manganese(II) orthogermanate [P4̄2m]; r2SCAN meta-GGA; volume per atom: 13.8 Å3/atom
Ni₃TiTe₅ [P1̄]; r2SCAN+rVV10; volume per atom: 22.0 Å3/atom
CdGaAsO [Pca21]; r2SCAN+rVV10; volume per atom: 18.1 Å3/atom
CoAl₂ [P6̄2m]; r2SCAN meta-GGA; volume per atom: 12.8 Å3/atom
Si₂TeO₇ [R3̄], NSP calculation; r2SCAN+rVV10; volume per atom: 13.4 Å3/atom
Zr₂AuIn₂ [I4/mmm]; r2SCAN meta-GGA; volume per atom: 21.6 Å3/atom
Hf5C2 [R-3m]; r2SCAN meta-GGA; volume per atom: 17.1 Å3/atom
LiTiCoGe [F4̄3m]; r2SCAN meta-GGA; volume per atom: 12.1 Å3/atom
Fe2GeO5 [P2/m]; HSE06 hybrid DFT; volume per atom: 12.6 Å3/atom
Ti₇SiN₈ [Fm3̄m]; r2SCAN meta-GGA; volume per atom: 9.3 Å3/atom
Sr₄C₃ [P4/mmm]; r2SCAN meta-GGA; volume per atom: 32.0 Å3/atom
MgAl2Se4 [R-3m]; r2SCAN+rVV10; volume per atom: 23.9 Å3/atom
Zn3Te2Se [Cc]; r2SCAN+rVV10; volume per atom: 26.1 Å3/atom
Bi2SO5 [P1]; r2SCAN+rVV10; volume per atom: 14.4 Å3/atom
SnMo₂Se₅ [P312]; r2SCAN+rVV10; volume per atom: 23.1 Å3/atom
Na2TcPb [P4/mmm]; r2SCAN meta-GGA; volume per atom: 25.2 Å3/atom
ScMoN₂ [P6₃mc]; r2SCAN meta-GGA; volume per atom: 10.7 Å3/atom
CuZrNS [Pmn2₁]; r2SCAN meta-GGA; volume per atom: 15.9 Å3/atom
Ga2RuOS2 [Pc]; r2SCAN+rVV10; volume per atom: 17.9 Å3/atom
LuFe₁₀Ge₂ [Immm]; r2SCAN meta-GGA; volume per atom: 13.2 Å3/atom
Zn3WO6 [C2]; r2SCAN meta-GGA; volume per atom: 11.5 Å3/atom
La₂PtGe₂ [C2/m]; r2SCAN meta-GGA; volume per atom: 24.7 Å3/atom
MnVO₄ [C2/c]; r2SCAN+U; volume per atom: 12.2 Å3/atom
CuIrO₂ [Pmmm]; r2SCAN meta-GGA; volume per atom: 11.4 Å3/atom